bcc-Mo(211) + 1 Ta adatom/cell, lateral cell area of 146 Å²; DFT (r2SCAN) (remark: not checked against measurements); fraction of reflected electrons that keep their in-plane wavevector 0.62; fraction of electrons reflected into another band 0.33